We ran PBEsol on orthorhombic SiO2 [Ima2] and found that its mean electron effective mass is 0.60 m_e. Measurements on SiO2 (amorphous) find an electron mass of 0.5 m_e (film, tunnelling effective mass, thermally grown thin oxide, Fowler-Nordheim tunnelling).